Computed values

We ran r2SCAN+U on TlPuF4 in P4/mmm and found that its number of electrons in occupied 6s states per Tl atom is 1.8, its mean energy of the filled thallium 6s states measured from the valence band edge is -4.21 eV, its number of electrons in occupied 6p states per Tl atom is 0.4, its mean energy of the filled thallium 6p states measured from the valence band edge is -5.54 eV, its number of electrons in occupied 6d states per Pu atom is 0.9 and its mean energy of the filled plutonium 6d states measured from the valence band edge is -6.00 eV.
We ran r²SCAN on CaMnCuC in P4/nmm and found that its E_form is -0.03 eV/atom.
We ran HSE06 on Li₂CaNpF₈ in #5 and found that its computed band gap Eg is 4.07 eV.
When NaB3S5 in P1 is calculated with r²SCAN, the average Bader charge of Na is 0.89 e, the average Bader charge of B is 1.71 e and the average Bader charge of S is -1.21 e.
When Fr₂RbBiBr₆ in #14 is calculated with r2SCAN+rVV10, the mean energy of the filled bromine 4p states measured from the valence band edge is -1.05 eV.
When La4MgIr in F-43m is calculated with r²SCAN, the K0 is 47 GPa.
We ran r2SCAN+rVV10 on Na₃Li₃MgI₈ in #166 and found that its computed smallest same-k valence-to-conduction gap with SOC is 3.75 eV.
When HoMn12 in I-4m2 is calculated with r²SCAN, the interband part of Im ε(ω) at a photon energy of 3 eV is 15 and the interband part of Im ε(ω) at a photon energy of 5 eV is 8.3.
We ran r2SCAN+rVV10 on Ti₃IrSe₈ in #166 and found that its unscreened Drude plasma frequency ħω_p is 2.72 eV, its unscreened plasma energy (minimum over polarisation directions) is 0.22 eV, its lowest plasmon energy is 20.16 eV, its solar absorptance of an opaque sample is 62 %, its light transmittance τv of a 10 nm layer is 48 % and its width of the hyperbolic region is 0.27 eV.
When MnPdGe in #189 is calculated with r²SCAN, the E_form is -0.40 eV/atom.
We ran r2SCAN+rVV10 shifted to the HSE06 gap on C₃H₃AgN₂ in #61 and found that its long-wavelength refractive index is 1.91, its electronic contribution to the dielectric constant is 3.66, its index of refraction n for 589 nm light is 1.97, its zero-frequency electronic birefringence Δn(0) is 0.163, its 589 nm birefringence is 0.178 and its Abbe number Vd is 22.
We ran r2SCAN+rVV10 on Ca6P2NBr3 in C2/m and found that its Vzz at the P nucleus is 1.29 ×10²¹ V/m², its EFG asymmetry (P) is 0.02, its Vzz at the N nucleus is 1.19 ×10²¹ V/m², its EFG asymmetry (N) is 0.00, its size of the N NMR quadrupolar coupling CQ is 0.591 MHz and its highest ν_NQR(N) is 0.443 MHz.